1. U3Si2Ge2 [I4/mmm, tetragonal]: HLE17 calculated band gap 0.00 eV
2. Mg3CdHf4Pt6 intermetallic [Pm, monoclinic]: HISS (remark: doubtful: the gap is so narrow that the bands may be crossed or inverted) calculated band gap 0.12 eV
3. SbNiF6 [R-3], at 4.5 GPa: GGA-PBEsol calculated band gap 0.00 eV
4. Ca5Pt2Sn [I4/mcm], on the lattice of Sr5Pt2Sn: HSE calculated band gap 0.00 eV
5. Ti2V6C4AsP3 [Cm, monoclinic]: HSE calculated band gap 0.00 eV
6. BeSn2ZnTe4 [C2/m], -3% biaxial strain in the (001) plane: MS0 calculated band gap 0.00 eV
7. ordered Zr0.8Ti0.2Se [C2/m, monoclinic]: LAK calculated band gap 0.00 eV
8. MoTi3S4Se4 [P3m1, trigonal], with the lattice vectors of MoSn3S4Se4: HSE calculated band gap 0.00 eV
9. ordered Sn0.375Ge0.625Se [Cm, monoclinic], Cm site ordering, fraction of unlike pairs = 25%: r²SCAN+rVV10 calculated band gap 0.88 eV
10. Ti2N2Se [P-3m1], on the lattice of Ti2N2S: r²SCAN calculated band gap 0.00 eV
11. Zn4S3Te [R3m], at 4 GPa: PBE0 calculated band gap 1.95 eV
12. Se [C2/c]: HSEsol calculated band gap 1.18 eV; vs lab value: Se (grey selenium): band gap = 1.8 eV (300 K)
13. PbSnZnS3 (lead tin zinc sulfide) [I4mm, tetragonal]: MS-PBEl calculated band gap 0.16 eV
14. Au6Cd intermetallic [R-3, rhombohedral], with the lattice vectors of Au6Ga: HSE calculated band gap 0.00 eV
15. BaPbTa2O6 (barium lead tantalum oxide) [P4/mmm, tetragonal]: mBEEF calculated band gap 0.00 eV
16. Mg5ZnS4Te2 [P3m1, trigonal]: CAM-B3LYP calculated band gap 4.41 eV